At the PET-OMat-S (machine-learned potential) level, Hf₇Mn₂ (C2/m, monoclinic) shows a ΔHf of -0.07 eV atom⁻¹. At the PET-OMat-S (machine-learned potential) level, TaB12 (Fm-3m) shows a ΔHf of 0.00 eV atom⁻¹. According to WC, Mg₃InN₃ (P6₃/mmc, hexagonal) (remark: doubtful: it includes the strain energy of another functional's geometry) has a ΔHf of -0.39 eV atom⁻¹. At the HSE06 level, ordered YAs₀.₅P₀.₅ (P4/mmm, tetragonal) (remark: doubtful: it includes the strain energy of another functional's geometry) shows a ΔHf of -1.83 eV atom⁻¹. According to RPA@r2SCAN, HfIrSn (P6̄2m, hexagonal) has a ΔHf of -0.75 eV atom⁻¹. According to LDA, VSn₂ (Fddd, orthorhombic) (remark: doubtful: it includes the strain energy of another functional's geometry) has a ΔHf of -0.08 eV atom⁻¹. According to PBEsol, PbSrBiSbO₆ (F4̄3m, cubic) has a ΔHf of -1.65 eV atom⁻¹. At the LDA level, ScGe₂BiTe₅ (R3m, rhombohedral) shows a ΔHf of -0.42 eV atom⁻¹. According to HSE06, Zr₃RuZn₂ (I4/mmm, tetragonal) (I4/mmm ordered phase, 56% dissimilar pairs) (remark: doubtful: it includes the strain energy of another functional's geometry) has a ΔHf of -0.44 eV atom⁻¹. At the r2SCAN level, CsLaSi₂O₆ (P4/mmm, tetragonal) shows a ΔHf of -2.57 eV atom⁻¹. At the PET-OMat-S (machine-learned potential) level, NbNi4Al (F-43m) shows a ΔHf of -0.32 eV atom⁻¹. According to MACE-MPA-0 (machine-learned potential), LaAlGa₂O₆ (R3̄, rhombohedral) has a ΔHf of -2.68 eV atom⁻¹. According to MACE-MPA-0 (machine-learned potential), W4IrPtNi2Al8 (Fmm2) (remark: doubtful: it relaxed to a cell whose proportions differ from the given one's by over 8%) has a ΔHf of -0.36 eV atom⁻¹. At the PBEsol level, AgCuS₂ (P2₁/c, monoclinic) shows a ΔHf of -0.09 eV atom⁻¹. At the PBEsol level, Pt₄CoNi₅ (P4/mmm, tetragonal) shows a ΔHf of -0.05 eV atom⁻¹. At the r2SCAN level, MgCoPtIn (P4/mmm) shows a ΔHf of -0.27 eV atom⁻¹. According to r2SCAN, La6O6SeS2 (P-31m) has a ΔHf of -3.49 eV atom⁻¹. According to r2SCAN, Co6Al5Ga3 (Pm) has a ΔHf of -0.33 eV atom⁻¹. At the WC level, WMnFeGa (F-43m) shows a ΔHf of -0.09 eV atom⁻¹. According to BEEF-vdW, Bi₃RuMn₂O₉ (C2/m, monoclinic) (remark: doubtful: it includes the strain energy of another functional's geometry) has a ΔHf of -1.20 eV atom⁻¹. According to r2SCAN, NbCo₃NiAg (Cm, monoclinic) (Cm ordered phase, 42% dissimilar pairs) (remark: doubtful) has a ΔHf of 0.03 eV atom⁻¹. According to LAK, AgIn₃N₂Se₂ (P4̄m2, tetragonal) (remark: doubtful: it includes the strain energy of another functional's geometry) has a ΔHf of -0.28 eV atom⁻¹. At the PET-OMat-S (machine-learned potential) level, InSn₂Sb₃ (Cmcm, orthorhombic) shows a ΔHf of 0.01 eV atom⁻¹. At the r2SCAN level, iron monostannide (C2/m, monoclinic) (ferromagnetic) (remark: doubtful: it includes the strain energy of another functional's geometry) shows a ΔHf of 0.16 eV atom⁻¹.